Computed values

Compound, Symmetry, Theory, Result, measured
BaGe₂O₅ (barium digermanate), Cmce, HSE06 hybrid DFT, clamped-ion dielectric permittivity ε(∞) 3.59; lowest zone-center optical phonon frequency 43 cm^-1; frequency of the highest optical mode at the Γ point (LO–TO splitting included) 907 cm^-1, -
K₂MnS₂, Ibam, r2SCAN+rVV10, calculated VBM–CBM gap 2.84 eV, -
Al₂Co₃Fe, P-3m1, r2SCAN meta-GGA, cell volume per atom 11.3 Å³/atom, -
Rb3BS3, P21/c, r2SCAN meta-GGA, ρ_calc 2.85 g/cm³; energy relative to competing phases -117 meV atom⁻¹; cohesive energy Ec 3.69 eV/atom, -
Co₂SiTi, Fm-3m, r2SCAN meta-GGA, highest magnetic moment on any atom 1.17 μB; saturation magnetic polarisation Js 0.50 T; magnitude of the spin polarization at the Fermi level 100 %; energy gain of the FM state over the most stable alternative spin configuration 145 meV per magnetic atom, saturation moment per atom 0.49 μB (L2_1)
Fe₆Ga₆Ti, Immm, "r2SCAN+DMFT at 600 K with a fixed double counting, paramagnetic, from the conductivity under 0.5 eV", DMFT plasma frequency from the optical conductivity below 0.5 eV 3.77 eV, -
α-tin(II) tungstate, -, "derived from AMSET without the carriers' screening of phonons (r2SCAN's bands fitted to HSE06's, with spin-orbit coupling), and from the phonons' Boltzmann equation (r2SCAN)", n-type zT_max at 900 K with κ_lat extrapolated from 300 K 0.2898, -
BRu₃Zr, Pm-3m, r2SCAN meta-GGA, modulus of rigidity (G) 152 GPa; modulus of elasticity 379 GPa, -
Bi₂SrTe₄, R-3m, r2SCAN meta-GGA, cell volume per atom 37.0 Å³/atom, -
Li8SiO6, P63cm, r2SCAN+rVV10, bulk modulus B 87 GPa, -
Pb₃SnTe₄, P4/mmm, r2SCANh, net magnetic moment μ 0.00 Bohr magnetons per atom, -
Na₂O₉Sn₄, P-3c1, HSE06 hybrid DFT, calculated VBM–CBM gap 3.48 eV, -